First-principles data

We ran GGA-PBEsol on Na₅Cs₃Te₈ in Cm (remark: doubtful: the cell and its end members may not have kept one structure) and found that its energy of mixing ΔE_mix (reference states: NaTe and CsTe, both in space group Pbam) is 33.86 meV per atom.